DFT results

According to r2SCAN, an O atom (bonded to 3 Ga; 3.87 Å from the defect) at interstitial H (charge -1; as H on metal; nearest metals Ga at 1.6 Å, Ga at 2.0 Å, Ga at 2.7 Å, Ga at 2.9 Å and Ga at 2.9 Å) in amorphous Ga<sub>2</sub>O<sub>3</sub> (remark: not checked against measurements; a learned potential made the glass; usually not the lowest form at this charge; without the cell's charged background, about 0.2 eV higher per unit of positive charge; with the core hole its sign may differ) has an initial-state O 1s binding-energy shift (relative to its element's mean in the defect-free film) of -0.47 eV and an initial-state O 1s binding-energy shift (relative to the same atom without the defect) of -0.04 eV.